Within r²SCAN, amorphous gallium zinc oxide (1:5 Ga:Zn) with one O replaced by N (oxygen position formerly bound to one gallium (1.81 Å) and two zinc atoms (1.86, 1.92 Å)) (remark: a learned potential made the glass; not checked against measurements, and a related check on crystals missed; one site in one model; includes a lasting rearrangement of the glass) is found to have a transition level above valence band (+1/-1) of 1.08 eV.
Within HSE06, H adatom adjacent to a vacant W site in suspended monolayer 2H-WSe2 (remark: a charge is only barely stable; such values missed their lab check) is found to have a transition level above valence band (-1/-2) of 2.05 eV, a transition level below conduction band (-1/-2) of 0.03 eV and a transition level relative to the vacuum level (-1/-2) of -3.42 eV.
The Ni_{Zn} defect in OZn (charge-state-specific ground-state geometry) was studied in HSE06 (remark: not checked against measurements), where its transition level above valence band (+1/0) equals 1.03 eV, its pressure coefficient of the transition level's height above the valence band (+1/0) equals -2 meV/GPa and its pressure coefficient of the transition level's depth below the conduction band (+1/0) equals 19 meV/GPa. In the lab, OZn (P63mc) shows a defect level below the conduction band of 0.036 eV (single crystal, for Ni, donor, Ni 7.0e17 cm-3, Hall effect vs temperature).
Within HISS, the Pt_{Ga} defect in AsGa (μ_tot(q = 0) = 1 μB, μ_tot(q = -1) = 0 μB) (remark: the spin is unsure; this method missed its lab check) is found to have a transition level above valence band (0/-1) of 0.81 eV and a transition level below conduction band (0/-1) of 0.91 eV.